| Compound | Space group | System | Theory | Result |
|---|---|---|---|---|
| VCrB2 | #2 | - | r2SCAN | density of states within about 0.4 eV of the Fermi energy 0.494 states/eV per atom; ΔE relative to the C2/m configuration -5.464 meV atom⁻¹ |
| Hf5Ga3 | #193 | +0.8% (0001) biaxial strain | optB88-vdW | density of states within about 0.4 eV of the Fermi energy 0.768 states/eV per atom |
| Ru6Pd5Ni | #71 | - | mBEEF | density of states within about 0.4 eV of the Fermi energy 1.303 states/eV per atom |
| Mg4Cd2STe5 | P3m1 | - | TM | density of states within about 0.4 eV of the Fermi energy 0.124 states/eV per atom |